| crystal | space group | system | theory | remark | result | experiment |
|---|---|---|---|---|---|---|
| W4CoNi4Pt3 | Pmm2 | - | r2SCAN | - | magnetic moment 0.00 μB per atom | - |
| tetragonal Th3Si2 | #127 | - | r2SCAN | - | formation energy from the elements -0.68 eV atom⁻¹ | formation enthalpy -284.9 kJ/mol (tetragonal, 298 K) |
| (221) cubic MgTaOsIr surface | #216 | - | r2SCAN | may be polar | specific surface energy 3.09 J/m^2 | - |
| HgMnTe3O12 | R-3 | - | r2SCAN+U | - | formation energy from the elements -0.98 eV atom⁻¹ | - |
| (112) orthorhombic TlAsO4 surface | #63 | - | r2SCAN+rVV10 | about 0.7 eV more on a face of like energy; a learned potential puts a cut that couldn't be used 0.05 J/m² lower | ionization potential (semilocal DFT) 7.98 eV; semilocal EA 6.88 eV | - |
| (010) monoclinic AgMgIn2V3O12 surface | #15 | - | PBEsol | - | specific surface energy 0.62 J/m^2 | - |
| LiCa4B3N6 | Im-3m | - | HSE06 | - | calculated electronic band gap 3.35 eV | - |
| orthorhombic Sm4Re3Al5 | #20 | - | r2SCAN | - | formation energy from the elements -0.39 eV atom⁻¹ | - |
| cubic Mn3Al2B | #213 | - | r2SCAN | - | volume 12.1 Å³ per atom | - |
| B4As3P | Pmn21 | (230) surface | r2SCAN | - | specific surface energy 1.39 J/m^2 | - |
| DyGaO3 | Pnma | - | r2SCAN | - | density ρ 8.51 g/cm3; energy relative to competing phases 25 meV per atom | - |
| BaYScSn2Se | Pmmn | no spin | r2SCAN+rVV10 | - | formation energy from the elements -1.25 eV atom⁻¹ | - |
| C15 ScAl2 | Fd-3m | - | r2SCAN | - | calculated electronic band gap 0.00 eV | band gap 0 eV (C15 (Cu2Mg type), a metal, no gap) |
| trigonal MgAuTe2 | #164 | - | r2SCAN+rVV10 | - | formation energy from the elements -0.32 eV atom⁻¹ | - |
| La2SiC | P21/m | - | HSE06 | - | calculated electronic band gap 0.00 eV | - |
| CaPt2As | Pnma | - | r2SCAN+rVV10 | - | volume 18.3 Å³ per atom | - |